RhAuBe<sub>2</sub> (Fm-3m, No. 225) | r2SCAN | mean atomic volume 11.4 Å³/atom
TlNiF<sub>6</sub> (R-3, No. 148) | r2SCAN+rVV10 | largest site-resolved magnetic moment 2.18 Bohr magnetons | magnetisation μ<sub>0M</sub> 0.00 T | magnetic energy difference ΔE = E<sub>other</sub> − E<sub>FM</sub> (lowest-energy other order) -6 meV per magnetic atom
CdIn4P4S (R3m) | r2SCAN | magnetization M 0.00 μ_B/atom
HfNbB<sub>2</sub>(015) surface (Amm2, No. 38) | LDA | surface energy 3.24 J m-2